First-principles data

| crystal | space group | system | functional | remark | work function [eV] |
|---|---|---|---|---|---|
| TiRhCu2 | I4/mmm | (100) slab, 3.6 Å thick layer | DFT (PBEsol) | - | 4.28 |
| Zr5Te4 | I4/m | (101) slab, 10.8 Å thick layer | DFT (PBEsol) | - | 3.48 |
| W2N3 | - | S-for-N substitution (3-fold site) in a sheet, substituted fraction x = 1/21 | BEEF-vdW | doubtful | 7.25 |
| SrMgAu5 | I-4m2 | (100) slab, 3.6 Å thick layer | HSE12 | - | 4.62 |